DFT results

r2SCAN run on fluorite-type PtAl2 (No. 225), +1.2% uniaxial strain along [111] finished: density of states within about 0.2 eV of the Fermi level = 0.379 states/eV per atom, mean Fermi velocity = 10.33 10⁵ m/s, energy relative to the unstrained cell = 1.133 meV/atom, uniaxial stress, positive in tension = 1.703 GPa
HSE06 run on Ga2 V2 Y1 (No. 139), at 5 GPa finished: density of states within about 0.2 eV of the Fermi level = 0.695 states/eV per atom
r²SCAN-L run on As2 Cd2 Ge2 P2 Pb1 Sn1 (No. 1), +0.8% biaxial strain in the (100) plane finished: density of states within about 0.2 eV of the Fermi level = 0.075 states/eV per atom
rVV10 run on Se4 Sn3 Te2 (No. 164), -0.8% uniaxial strain along [11-20] finished: density of states within about 0.2 eV of the Fermi level = 0.387 states/eV per atom, energy relative to the unstrained cell = 0.284 meV/atom, uniaxial stress, positive in tension = -0.355 GPa
LDA run on Al2 Ga1 N2 P1 (No. 156), -0.75% uniaxial strain along [11-20] finished: density of states within about 0.2 eV of the Fermi level = 0.093 states/eV per atom, energy relative to the unstrained cell = 0.439 meV/atom, uniaxial stress, positive in tension = -1.323 GPa
HSE06 run on ordered W0.5Mo0.5Co (No. 65) finished: density of states within about 0.2 eV of the Fermi level = 0.470 states/eV per atom
PBEsol run on Ag1 Al1 Li2 (No. 216) finished: density of states within about 0.2 eV of the Fermi level = 0.321 states/eV per atom, mean Fermi velocity = 10.01 10⁵ m/s, Drude plasma energy (mean over directions) = 7.632 eV, resistivity times mean free path, ρλ (mean over directions) = 8.798 10⁻¹⁶ Ω m²
TPSS run on Al5 Hf1 (No. 65) finished: density of states within about 0.2 eV of the Fermi level = 0.534 states/eV per atom
AM05 run on Cd1 Rh1 (No. 198) finished: density of states within about 0.2 eV of the Fermi level = 1.004 states/eV per atom
HSE06 run on Si1 Y2 (No. 63) finished: density of states within about 0.2 eV of the Fermi level = 0.235 states/eV per atom
SCAN+rVV10 run on Ru3 Zn1 (No. 123) finished: density of states within about 0.2 eV of the Fermi level = 1.064 states/eV per atom, mean Fermi velocity = 3.990 10⁵ m/s
MS2 run on NbIr2Cu (P4/mmm) finished: density of states within about 0.2 eV of the Fermi level = 0.244 states/eV per atom, mean Fermi velocity = 5.156 10⁵ m/s